Formula & Space group & System & Functional & Remark & Nuclear quadrupole coupling constant C$_Q$ of ⁷³Ge [MHz] & Spin density integrated over the atom's Voronoi cell [electrons] \\
\hline
rutile GeO2 & P42/mnm & vacancy of Ge, charge -1, spin 1/2, about Cs symmetry, nucleus: Ge with 6 O at 1.77 to 1.96 Å, 3.48 Å from the atom with the most spin, mean of 2 alike & DD-PBE0 on HSE06 geometries & the state is in doubt & 47.4 & 0.001 \\
quartz (SiO$_2$) & P3$_2$21 & germanium atom occupying a silicon lattice site next to a germanium atom occupying a silicon lattice site, charge -1, spin 1/2, about C1 symmetry, nucleus: Ge with 4 O at 1.72 to 1.75 Å, part of the defect, 2.87 Å from the atom with the most spin & r2SCAN on HSE06 geometries & this charge is never the stable one & 37.9 & 0.022 \\